| Crystal | Symmetry | Case | Theory | Remark | Result |
|---|---|---|---|---|---|
| amorphous In-Ga-Zn oxide (In:Ga:Zn = 1:2:1) | - | O atom (neighbours Ga at 1.85 Å (which has 4 O), Ga at 1.88 Å (4 O), Zn at 2.05 Å (5 O); 2.89 Å from the defect) at an O vacancy with one H 3.7 Å away (charge 0; as H on metal; the missing O was bonded to 1 In and 2 Ga; the metals nearest to the vacant site are In at 1.7 Å, Ga at 1.8 Å, In at 2.7 Å, Ga at 2.8 Å and Ga at 3.2 Å) | LAK on r²SCAN geometries | a learned potential made the glass; it may ionize in a larger cell; this form is never the stable one in HSE06 | local s spin magnetization inside the PAW sphere 0.011 electrons; atomic p spin population (PAW sphere) 0.062 electrons |
| reaction Rh(CH2CHCH2)(CO)2* → Rh(CO)2* + CH2CHCH2* on Si-terminated MnP-type RhSi(011) (axes b < a < c) precovered with 7.6 I per nm² | - | 1.58 nm² cell | rev-vdW-DF2 | this method missed its lab check on clean surfaces' barriers; the surface itself rearranges; the layer rearranges into a higher form than its reference, and a lower one may exist; only an estimate, as no saddle converged | Ea,app (from the gas-phase reactant) 1.73 eV |
| amorphous Si36F8O68 representing fluorosilicate glass (SiOF) with 7 at.% F | - | reaction Si-F + H2S → Si-SH + HF of one molecule with one Si-F bond, lowest found in a search over such bonds | r²SCAN on r²SCAN+rVV10 geometries | the same calculation in r2SCAN+rVV10 missed its lab check on reaction energies; the glass is a bond-switching model | ΔE_rxn (vs. free molecule + empty glass, by-product removed to the gas phase, negative = favourable) 0.94 eV |
| 1T-HfS2 | P-3m1 | Ag on Hf's site | r²SCAN+rVV10 with HSE06 band edges | less sure for a partly filled d or f shell | transition level ε(+1/0) measured from the VBM 0.14 eV; donor ionization energy (+1/0) 1.72 eV; acceptor ionization energy (0/−1) 0.45 eV; transition level ε(0/−1) measured down from the CBM 1.40 eV |
| Mg at the Σ9 (114)[1-10] symmetric tilt grain boundary in fcc Cu | - | substituting for Cu, 3.69 solute atoms per nm² | DFT-r2SCAN | a lower structure may exist | minimum Mg-Mg internuclear distance 2.53 Å; shortest magnesium-copper distance 2.63 Å; q_Bader(Mg solute) 1.52 e; normal expansion relative to the clean grain boundary 0.18 Å |
| ordered Mg0.75Cd0.25Te | P-43m, #215 | N_i, an ordered alloy | DD-RSH-CAM | - | shortest N–Te bond length, q = +2 1.94 Å; shortest N–Te bond length, q = +1 1.93 Å; shortest N–Mg bond length, q = 0 2.02 Å; shortest N–Mg bond length, q = -1 2.01 Å; shortest N–Mg bond length, q = -2 2.04 Å; shortest N–Mg bond length, q = -3 1.94 Å |
| intact Si–N bond near the interface between Si3N4 and Si(001) | - | 1.8 Å into the amorphous Si3N4 from interface 1, total charge 0, reaction: among the atoms of Si-N + H2, a step that breaks H-H and forms Si-H, Si-H and N-H | DFT-r2SCAN | one path at one site in one model; not checked against measurements | initial-state energy relative to the isolated neutral site and gas-phase H2 0.19 eV; final-state energy relative to the isolated neutral site and gas-phase H2 1.29 eV |
| the aqueous equilibrium [Ru(C5H7O2)(H2O)4]²⁺ + C5H7O2⁻ ⇌ [Ru(C5H7O2)2(H2O)2]⁺ + 2 H2O | - | ligand, in any protonation state: acetylacetonate | PBE0-D3(BJ)/SMD//B3LYP-D4 with no outer waters | the same calculation in ωB97M-V/SMD missed its lab check; the method's mean absolute error on like measurements is 10.0 log units | lg K for complex formation at 25 °C 24.6 |